{"compound": "L12 Ag3Au", "space_group": "Pm-3m", "method": "MACE-MPA-0 (machine-learned potential)", "mixing enthalpy (reference states: Au and Ag, both in space group Fm-3m) [meV per atom]": -42.72}
{"compound": "L1₀-ordered AgAu", "method": "PW91", "remark": "doubtful: it includes the strain energy of another functional's geometry", "mixing enthalpy (reference states: Au and Ag, both in space group Fm-3m) [meV per atom]": -62.67}